Q: What does HISS+SOC give for La2 P1 Te1 (No. 123)?
A: The calculated band gap is 0.00 eV.

Task: estimate the PBEsol result for Fe1 Ir3 (No. 123) (+1.5% (001) biaxial strain).
Answer: density of states within about 0.4 eV of the Fermi level 1.097 states/eV per atom, highest zone-centre vibration of the computed cell 228.6 cm⁻¹, largest spin moment on one atom 2.418 μB, energy relative to the unstrained cell 9.742 meV/atom and mean in-plane stress, positive in tension 7.367 GPa

Task: estimate the r2SCAN result for Au1 Ga1 Se2 (No. 166).
Answer: calculated smallest direct gap 0.569 eV

Q: What does r2SCAN give for Ca1 La1 Si4 (No. 119) (same cell size and shape as SrCaSi4)?
A: The resistivity from phonons at 300 K (in the basal plane) is 27.24 μΩ cm, the resistivity from phonons at 300 K (along c) is 70.94 μΩ cm, the electron-phonon coupling constant λ is 0.579 and the electrons' mean free path at 300 K is 6.142 nm.

Q: What does HSE06 give for Li1 Pt1 Si1 Y1 (No. 216)?
A: The formation energy is -0.94 eV per atom.

Task: estimate the PET-MAD-S 1.6 (machine-learned potential) result for Na2N2Cl (C2/m).
Answer: volume 16.7 Å³ per atom

Q: What does SevenNet-l3i5 (machine-learned potential) give for Au1 Ga1 Zr6 (No. 200) (remark: without LO-TO splitting)?
A: The highest zone-center phonon is 188 cm⁻¹.

Task: estimate the PBEsol result for Ba1 Ca5 O18 Sr2 Ta4 (No. 174).
Answer: volume 14.8 Å³ per atom

Task: estimate the SevenNet-0 (machine-learned potential) result for Ta3Rh5 (Cmmm).
Answer: formation energy -0.56 eV per atom

Q: What does r2SCAN give for Al1 Ta1 W4 (No. 65)?
A: The volume is 16.1 Å³ per atom.

Q: What does HSE12s give for LaRuSn (P4/nmm) (remark: without LO-TO splitting)?
A: The highest zone-center phonon is 212 cm⁻¹.

Q: What does HLE17 give for Cs2BiOF5 (I4mm) (on the lattice of Cs2VOF5)?
A: The calculated band gap is 2.05 eV.

Task: estimate the r2SCAN+rVV10 result for Sr4SnSi2GeO12 (P1).
Answer: electron effective mass 0.59 electron masses

Q: What does HSE06 give for Al1 Mo2 (No. 63)?
A: The formation energy is -0.14 eV per atom.

Q: What does r2SCAN give for Ag1 La1 Mg1 P2 (No. 156) (same cell size and shape as MgLaAuP2)?
A: The calculated band gap is 0.96 eV.

Q: What does MS2 give for Cd1 Se2 Sn2 Te1 (No. 156)?
A: The calculated band gap is 0.00 eV.

Task: estimate the HSE06+D3(BJ) result for Sc1 Si1 Te3 (No. 162).
Answer: electron effective mass 0.43 electron masses

Q: What does LDA (VWN) give for LiAgTeBr6 (R3) (remark: doubtful)?
A: The hole mass (harmonic mean over directions) is 2.234 m_e.

Q: What does GAM give for Ba1 Ca1 Ni1 (No. 11) (uniaxial [100] strain of +2%, laterally clamped) (remark: without LO-TO splitting)?
A: The highest zone-center phonon is 169 cm⁻¹.

Q: What does BLYP give for Ru1 Sc2 Zn2 (No. 139)?
A: The volume is 18.1 Å³ per atom.

Task: estimate the r2SCAN result for Al4 As3 Ga2 P3 (No. 156).
Answer: calculated band gap 1.54 eV

Task: estimate the PBEsol result for Al2 As7 In5 (No. 160).
Answer: bulk modulus 59 GPa

Q: What does PET-OMAD-S (machine-learned potential) give for In1 Pd1 Pt1 (No. 12)?
A: The formation energy is -0.47 eV per atom.

Q: What does LDA give for Sb3O4I (P4/mmm)?
A: The calculated smallest direct gap is 1.387 eV.